First-principles data

crystal; space group; case; measured; method; remark; result
Ir3Si2; P-3m1; -2% biaxial strain in the (0001) plane; -; HSE12s; -; mean density of states in a window of roughly ±0.2 eV centred on E_F 0.173 states/eV per atom
Hf6MoCu; Pmmm, orthorhombic; lattice parameters set to Ti6MoCu values; -; BEEF-vdW; -; mean density of states in a window of roughly ±0.2 eV centred on E_F 0.850 states/eV per atom
PtCu5Al4; P3m1, trigonal; -; -; TM; doubtful; mean density of states in a window of roughly ±0.2 eV centred on E_F 0.306 states/eV per atom
CaCu6As2; P4/mmm, tetragonal; -; -; GGA-PBEsol; -; mean density of states in a window of roughly ±0.2 eV centred on E_F 0.313 states/eV per atom
Sc3VRu4; R-3m, rhombohedral; -; -; rev-vdW-DF2; -; mean density of states in a window of roughly ±0.2 eV centred on E_F 0.576 states/eV per atom
NaRuBiSbO6; R3, rhombohedral; +2.4% biaxial strain parallel to (0001), zero out-of-plane strain; -; optPBE-vdW; -; "mean density of states in a window of roughly ±0.2 eV centred on E_F 0.486 states/eV per atom; spin polarization near E_F -99.18 %; maximum site-projected spin moment 0.800 Bohr magnetons"
Ti2FeN; P63/mmc, hexagonal; lattice parameters set to Hf2FeN values; -; TM; -; "mean density of states in a window of roughly ±0.2 eV centred on E_F 0.887 states/eV per atom; spin polarization near E_F -6.51 %; maximum site-projected spin moment 2.333 Bohr magnetons"
SnCd4S2Te3; I4mm, tetragonal; lattice parameters set to SnGe4S2Te3 values; -; vdW-DF; -; mean density of states in a window of roughly ±0.2 eV centred on E_F 0.200 states/eV per atom
MgIr2CoC; P4/mmm, tetragonal; -; -; LDA+SOC; -; "mean density of states in a window of roughly ±0.2 eV centred on E_F 0.705 states/eV per atom; maximum site-projected spin moment 0.419 Bohr magnetons; largest orbital moment magnitude on any atom 0.002 Bohr magnetons"
HfZrIr2Co2In2; P-4m2; -1.6% biaxial strain in the (001) plane; -; r²SCAN; -; "mean density of states in a window of roughly ±0.2 eV centred on E_F 0.314 states/eV per atom; spin polarization near E_F 77.04 %; maximum site-projected spin moment 1.378 Bohr magnetons; element-resolved orbital moment for the most magnetic element 0.032 Bohr magnetons; mean biaxial stress (tension positive) -3.508 GPa"
Cu3SbS4; P-43m, cubic; under biaxial strain of -2% in the (110) plane; -; r²SCAN; -; "mean density of states in a window of roughly ±0.2 eV centred on E_F 0.144 states/eV per atom; total energy per atom referenced to zero strain -0.213 meV atom⁻¹; mean biaxial stress (tension positive) -0.739 GPa"
VPtTe4; P2/m, monoclinic; -; -; PBEsol+SOC; -; "mean density of states in a window of roughly ±0.2 eV centred on E_F 0.599 states/eV per atom; maximum site-projected spin moment 1.654 Bohr magnetons; largest orbital moment magnitude on any atom 0.048 Bohr magnetons"
Fe2Co3Ga; C2/m, monoclinic; -; -; r²SCAN; -; "mean density of states in a window of roughly ±0.2 eV centred on E_F 0.460 states/eV per atom; spin polarization near E_F -39.76 %; maximum site-projected spin moment 2.804 Bohr magnetons"
AgNiIn2; P3m1, trigonal; at 4 GPa; -; r²SCAN; doubtful: the k-mesh, or the interpolation on it, may be too coarse; "mean density of states in a window of roughly ±0.2 eV centred on E_F 0.469 states/eV per atom; average v_F 6.207 10⁵ m/s"
HfPd5Al4; P4/mmm; -; -; rev-vdW-DF2; -; mean density of states in a window of roughly ±0.2 eV centred on E_F 0.502 states/eV per atom
NbPt; Pmma; +1.5% shear strain between [001] and [100]; -; r²SCAN; -; "mean density of states in a window of roughly ±0.2 eV centred on E_F 0.824 states/eV per atom; average v_F 4.176 10⁵ m/s; total energy per atom referenced to zero strain 1.188 meV atom⁻¹; shear stress τ 1.586 GPa"
PtCo3Al4; Im-3m, cubic; -; -; WC; -; "mean density of states in a window of roughly ±0.2 eV centred on E_F 0.445 states/eV per atom; spin polarization near E_F 47.34 %; maximum site-projected spin moment 0.484 Bohr magnetons"
KMoOsO6; P312, trigonal; -; -; DFT-LDA; -; "mean density of states in a window of roughly ±0.2 eV centred on E_F 0.617 states/eV per atom; spin polarization near E_F 10.80 %; maximum site-projected spin moment 0.721 Bohr magnetons"
CdHg2ZnTe4; R3m; -; -; optPBE-vdW; -; mean density of states in a window of roughly ±0.2 eV centred on E_F 0.510 states/eV per atom
Cd2Ge3; C2/m; -; -; HSE; -; mean density of states in a window of roughly ±0.2 eV centred on E_F 0.382 states/eV per atom
NaFe2BiO6; R3; no spin; -; LAK; -; mean density of states in a window of roughly ±0.2 eV centred on E_F 1.363 states/eV per atom
SnTe2; P63mc, hexagonal; -; -; r²SCAN+D3(BJ); doubtful; mean density of states in a window of roughly ±0.2 eV centred on E_F 0.331 states/eV per atom
Co4Cu3; I4/mmm; -2% uniaxial strain along [100]; -; HSE; doubtful: the cells may be in different spin or electronic states, so their differences needn't come from the stated change; "mean density of states in a window of roughly ±0.2 eV centred on E_F 0.257 states/eV per atom; spin polarization near E_F -27.80 %; maximum site-projected spin moment 2.053 Bohr magnetons"
Ba2AuAg3Ge4; P-4m2, tetragonal; at 1.5 GPa; -; r²SCAN; -; mean density of states in a window of roughly ±0.2 eV centred on E_F 0.450 states/eV per atom
Ag4In3; I4mm, tetragonal; -; -; r²SCAN; doubtful; mean density of states in a window of roughly ±0.2 eV centred on E_F 0.336 states/eV per atom
BaYMn4P4; P4/mmm, tetragonal; at 3 GPa; -; HSE12s; -; "mean density of states in a window of roughly ±0.2 eV centred on E_F 0.177 states/eV per atom; spin polarization near E_F -12.24 %; maximum site-projected spin moment 4.383 Bohr magnetons"
Mn2N; P-31m, trigonal; -; Mn2N (orthorhombic, Pbcn): ordered moment = 1.6 μB (for Mn, 120 K); LDA (VWN); -; "mean density of states in a window of roughly ±0.2 eV centred on E_F 0.884 states/eV per atom; spin polarization near E_F 9.59 %; maximum site-projected spin moment 1.913 Bohr magnetons"
Mo5Ru3Ni2; Cm, monoclinic; at 10 GPa; -; DFT-LDA; -; mean density of states in a window of roughly ±0.2 eV centred on E_F 0.925 states/eV per atom
SnTe3; Cmcm, orthorhombic; -; -; r²SCAN+rVV10; -; "mean density of states in a window of roughly ±0.2 eV centred on E_F 0.526 states/eV per atom; Voigt–Reuss–Hill shear modulus 10.68 GPa; isotropic Young's modulus in the Voigt–Reuss–Hill (VRH) scheme 29.36 GPa; relative total energy (P4/nmm phase taken as zero) 16.06 meV atom⁻¹; polycrystalline Poisson's ratio ν (Hill average) 0.375"
Ta2CrFeRu2; C2/m; +4.5% uniaxial strain along [100]; -; r²SCAN; doubtful; "mean density of states in a window of roughly ±0.2 eV centred on E_F 1.099 states/eV per atom; spin polarization near E_F -14.67 %; maximum site-projected spin moment 2.579 Bohr magnetons; total energy per atom referenced to zero strain 14.25 meV atom⁻¹; uniaxial stress (tension positive) 7.411 GPa"
Si4CSn3; Pmm2, orthorhombic; under biaxial strain of -1% in the (001) plane; -; HSE; -; mean density of states in a window of roughly ±0.2 eV centred on E_F 0.053 states/eV per atom
YNi2B2; Fddd, orthorhombic; -; -; BEEF-vdW; -; mean density of states in a window of roughly ±0.2 eV centred on E_F 0.568 states/eV per atom